4H-carborundum, Al-for-C substitution, 4H structure, defect on C_h with net charge +1 and 2 unpaired electrons by r2SCAN => distance from Al to Si (the nearest Si) 2.20 Å, stretching force constant between Al and Si (the nearest Si) 17.0 eV/Å², distance from Al to Si (the 2nd to 4th nearest Si) 2.25 Å, stretching force constant between Al and Si (the 2nd to 4th nearest Si) 11.5 eV/Å²
diamond cubic Si (Fd-3m), Al on Si's site, charge -1 by PBEsol => distance from Al to Si (the 4 nearest Si) 2.41 Å, stretching force constant between Al and Si (the 4 nearest Si) 7.5 eV/Å²